Calculated properties

r2SCAN+U run on Ba10MnRu4O20 (barium manganese ruthenium oxide) (#139) finished: states at the Fermi level = 0.32 per eV per atom
r²SCAN run on Sc-Ir compound Sc2Ir (#62), 193Ir nuclear gamma resonance (NGR) spectrum finished: isomer shift against Ir metal (Ir) = 2.70 mm/s